formula; space group; system; functional; remark; result
m-HfO2; -; carbon-scandium pair (C(O)–Sc(Hf)), defect charge +2, O site with CN = 3, C1 point symmetry; RPBE at r2SCAN's lattice; -; bond length C-O (the shortest at the defect) 1.376 Å
alpha-quartz SiO2; -; carbon-magnesium pair (C(Si)–Mg(Si)), C1 geometry, q = -2; r²SCAN; -; "bond length C-O (the shortest at the defect) 1.274 Å; net spin moment 0 μB"
Mo(110), with half a layer of O in threefold hollows (2×1); -; "C atom (in CO; bonded to O, and to 2 Mo of the surface) of reacted tricarbonyl(1,3-cyclohexadiene)ruthenium (split into C8H8O2Ru (on Mo and O) and CO (on Mo)), coverage 0.89 per nm²"; r2SCAN+rVV10; other products may be lower; "bond length C-O 1.17 Å; shortest bond length C-Mo (to the surface) 2.01 Å; longest bond length C-Mo (to the surface) 2.59 Å; height above the adsorbate-free surface's top heavy atom 0.7 Å"
bare NiAl(110); -; "C atom (in C3NiO3; bonded to O and Ni, and to Ni of the surface; one of 2 alike) of reacted Ni(CO)4 (split into C3NiO3 (on Al and Ni) and CO (on Ni)), coverage 1.08 per nm²"; r2SCAN+rVV10; other products may be lower; "bond length C-O 1.17 Å; bond length C-Ni 1.93 Å; bond length C-Ni (to the surface) 1.84 Å; height above the adsorbate-free surface's top heavy atom 1.9 Å"
clean Ru(0001) surface; -; "C atom (bonded to O and Ru, and to 3 Ru of the surface; one of 3 alike) of intact adsorbed tricarbonyl(1,3-cyclohexadiene)ruthenium, coverage 0.99 × 10¹⁴ cm⁻²"; r2SCAN+rVV10; at best metastable, as a reacted form is lower; "bond length C-O 1.25 Å; bond length C-Ru 1.99 Å; shortest bond length C-Ru (to the surface) 2.13 Å; longest bond length C-Ru (to the surface) 2.31 Å; height above the adsorbate-free surface's top heavy atom 1.6 Å"
α-Al2O3; R-3c; C on Al's site next to Ca on Al's site, charge -2, C1 symmetry; r²SCAN; -; "bond length C-O (the shortest at the defect) 1.308 Å; net spin moment 0 μB"
pristine NiSi(010) in the Pnma setting with b as the smallest lattice parameter; -; C atom (bonded to O and Co, and to Si of the surface) of intact adsorbed CoCp(CO)2, coverage 0.89 × 10¹⁴ cm⁻²; r2SCAN+rVV10; "the thin slab distorts; the surface is metastable, as it has a lower form; partly dissociated, with a bond stretched by over 18%; a bond of the surface opens"; "bond length C-O 1.18 Å; bond length C-Co 1.83 Å; bond length C-Si (to the surface) 1.98 Å; height above the adsorbate-free surface's top heavy atom 1.8 Å"
beta-Ga2O3; -; carbon-tin pair (C(O)–Sn(Ga)), charge +1, at a 3-fold site of O and a 6-fold site of Ga, Cs symmetry; PBEsol at r2SCAN's lattice; -; bond length C-O (at the defect) 1.539 Å